## Rb3Sc2PuS6 (C2/m, No. 12)
r²SCAN+rVV10 results
electron mass (along a): 4.2 m_e
electron mass (along b): 9.9 m_e
electron mass (normal to the ab plane): 40 m_e

## Sr2AuGe (P4/mmm)
r2SCAN meta-GGA results
absorption of a small sphere in water (400 to 700 nm): 33 μm²/μm³
absorption of a small sphere in water (700 to 1350 nm): 5.2 μm²/μm³

## TiCrFe (Amm2)
r2SCAN meta-GGA results
electrons per atom (filled shells, Ti 3d): 2.8
band centre from the Fermi level (filled shells, Ti 3d): -1.76 eV
electrons per atom (filled shells, Cr 3d): 5.3
band centre from the Fermi level (filled shells, Cr 3d): -1.98 eV
electrons per atom (filled shells, Fe 3d): 6.8
band centre from the Fermi level (filled shells, Fe 3d): -2.61 eV

## BiAsO3 (P21/c, No. 14)
r2SCAN meta-GGA results
mean Bader basin volume (Bi): 20.0 Å³
mean Bader basin volume (As): 15.4 Å³
mean Bader basin volume (O): 15.0 Å³